## a-InGaZnO4 cooled at a rate of 270 × 10¹² K/s, H atom (of a hydroxyl; nearest O at 0.976 and 1.85 Å; its O has In at 2.31 Å (which has 4 O), In at 2.40 Å (6 O), In at 2.46 Å (7 O), In at 2.57 Å (6 O)) at interstitial H (charge -1; as a hydroxyl; nearest metals Zn at 2.3 Å, In at 2.5 Å, In at 2.6 Å, In at 2.7 Å and In at 2.9 Å)
r2SCAN results
remark: such values missed their lab check, which had only other elements; a learned potential made the glass; metals trap two of the electrons, and in HSE06 such forms are almost never as stable as charge +1
C_Q (e²qQ/h) of ²H: 0.263 MHz
EFG asymmetry parameter η: 0.02